With PBE0-D3(BJ)//ωB97X-D3(BJ), we obtain for gaseous Hf(NMe2) (name: (dimethylamido)hafnium) (remark: not checked against measurements) a vertical ionization energy of 6.00 eV and an adiabatic ionization energy of 5.90 eV.

With ωB97M-V//ωB97X-D3(BJ), we obtain for gaseous NbMe2 (name: dimethylniobium) (remark: not checked against measurements) a vertical ionization energy of 6.84 eV, an adiabatic ionization energy of 6.64 eV and a vertical electron affinity of 0.52 eV.

With ωB97M-V//ωB97X-D3(BJ), we obtain for gaseous SiHFCl2 (name: dichlorofluorosilane) a vertical ionization energy of 12.20 eV, an adiabatic ionization energy of 11.54 eV and an adiabatic electron affinity of 0.24 eV.

With CCSD(T)//ωB97X-D3(BJ), we obtain for gaseous WCl3Br (name: bromotrichlorotungsten) (remark: not checked against measurements) a vertical ionization energy of 8.19 eV, an adiabatic ionization energy of 8.04 eV, a vertical electron affinity of 1.62 eV, an adiabatic electron affinity of 2.30 eV and an anion vertical detachment energy of 2.85 eV.

With PBE0-D3(BJ)//ωB97X-D3(BJ), we obtain for gaseous Ir(PF3)2 (name: bis(trifluorophosphine)iridium) (remark: not checked against measurements) a vertical ionization energy of 8.23 eV, an adiabatic ionization energy of 7.55 eV, a vertical electron affinity of 1.88 eV, an adiabatic electron affinity of 2.70 eV and an anion vertical detachment energy of 3.28 eV.

Calculations on gaseous Mo(NtBu)2Br (name: bromobis(tert-butylimido)molybdenum) with PBE0-D3(BJ)//ωB97X-D3(BJ) (remark: not checked against measurements) yield a vertical ionization energy of 7.65 eV, an adiabatic ionization energy of 7.16 eV, a vertical electron affinity of 1.32 eV, an adiabatic electron affinity of 1.53 eV and an anion vertical detachment energy of 1.55 eV.

Calculations on gaseous MoO2ClBr (name: bromochlorodioxomolybdenum) with CCSD(T)//ωB97X-D3(BJ) (remark: not checked against measurements) yield a vertical ionization energy of 11.42 eV, an adiabatic ionization energy of 11.13 eV, a vertical electron affinity of 1.91 eV, an adiabatic electron affinity of 2.63 eV and an anion vertical detachment energy of 2.98 eV.

Calculations on gaseous CH2ClBr (name: bromochloromethane) with CCSD(T)//ωB97X-D3(BJ) yield a vertical ionization energy of 10.82 eV and an adiabatic ionization energy of 10.55 eV.

With B2GP-PLYP-D3(BJ)//ωB97X-D3(BJ), we obtain for gaseous V(NEtMe)2 (name: bis(ethylmethylamido)vanadium) (remark: not checked against measurements; spin-contaminated) a vertical ionization energy of 6.36 eV.

With PBE0-D3(BJ)//ωB97X-D3(BJ), we obtain for gaseous P(O)H2 (name: dihydridooxophosphorus) (remark: not checked against measurements) a vertical ionization energy of 9.95 eV, an adiabatic ionization energy of 9.08 eV, a vertical electron affinity of 1.27 eV, an adiabatic electron affinity of 1.74 eV and an anion vertical detachment energy of 2.01 eV.

With B2GP-PLYP-D3(BJ)//ωB97X-D3(BJ), we obtain for gaseous TiEtCl2 (name: dichloro(ethyl)titanium) (remark: not checked against measurements) a vertical ionization energy of 7.66 eV, an adiabatic ionization energy of 7.45 eV, a vertical electron affinity of 0.75 eV, an adiabatic electron affinity (the anion is rearranged) of 1.38 eV and an anion vertical detachment energy (the anion is rearranged) of 1.81 eV.

With PBE0-D3(BJ)//ωB97X-D3(BJ), we obtain for gaseous MgCp(SH) (name: (cyclopentadienyl)(sulfanyl)magnesium) (remark: not checked against measurements) a vertical ionization energy of 8.54 eV, an adiabatic ionization energy of 8.47 eV, an adiabatic electron affinity of 0.35 eV and an anion vertical detachment energy of 1.04 eV.

With PBE0-D3(BJ)//ωB97X-D3(BJ), we obtain for gaseous SiF2ClI (name: chlorodifluoroiodosilane) a vertical ionization energy of 10.42 eV and an adiabatic ionization energy of 10.05 eV.

With r²SCAN-D4//ωB97X-D3(BJ), we obtain for gaseous SiF3(NHtBu) (name: (tert-butylamino)trifluorosilane) (remark: not checked against measurements) a vertical ionization energy of 9.49 eV and an adiabatic ionization energy of 8.92 eV.

With B2GP-PLYP-D3(BJ)//ωB97X-D3(BJ), we obtain for gaseous MoO2Cl2(AsH3) (name: (arsine)dichlorodioxomolybdenum) (remark: not checked against measurements) a vertical ionization energy of 10.18 eV, an adiabatic ionization energy of 9.16 eV, a vertical electron affinity of 1.19 eV, an adiabatic electron affinity (the anion is in loosely held pieces) of 2.32 eV and an anion vertical detachment energy (the anion is in loosely held pieces) of 2.78 eV.

With ωB97M-V//ωB97X-D3(BJ), we obtain for gaseous AsMe2(SMe) (name: (methanethiolato)dimethylarsine) (remark: not checked against measurements) a vertical ionization energy of 8.45 eV and an adiabatic ionization energy of 7.93 eV.